DFT results

At the GGA-PBEsol level, tetragonal NbNiPd [I4mm] (remark: doubtful: differences from other cells or methods may come from unequal k-meshes, smearings or other settings) shows a lowest optical phonon at the zone centre (negative if imaginary) of 160.9 cm⁻¹.